Task: estimate the rev-vdW-DF2 result for the reaction Ti(N(CH3)2)2(NH2)* + H* → Ti(N(CH3)2)(NH2)* + HN(CH3)2* on N/Ti-terminated TiN(100) (remark: the saddle is only one stage's, and another may be higher; DFT didn't follow the whole path).
Answer: d_TS(Ti-N), breaking bond 2.20 angstrom, forming N-H bond distance at the TS 1.33 angstrom, imaginary frequency of the transition state (magnitude, rigid slab) 1299 cm^-1, Q_ads^TS (Bader, net) 0.38 e and ZPE difference between transition state and initial state 0.05 eV